First-principles data

Q: What does DFT-PBEsol give for a (10-11)-oriented Ni<sub>3</sub>Si<sub>4</sub> surface [#166] (9.3 Å film)?
A: The average DOS within approximately ±0.2 eV of the Fermi level is 0.433 states/eV per atom.

Q: What does DFT-PBEsol give for a (001)-oriented AlSb surface [#136] (10.9 Å film)?
A: The electron affinity (EA) is 4.2 eV.
In experiments on AlSb (zincblende, F-43m), the electron affinity is 3.64 eV (300 K).

Q: What does DFT-HSE06 give for Cs<sub>2</sub>Fe<sub>2</sub>IBr<sub>5</sub> [#8]?
A: The computed band gap is 2.6 eV.

Q: What does TM give for Cr<sub>3</sub>W [#12]?
A: The average DOS within approximately ±0.4 eV of the Fermi level is 0.719 states/eV per atom.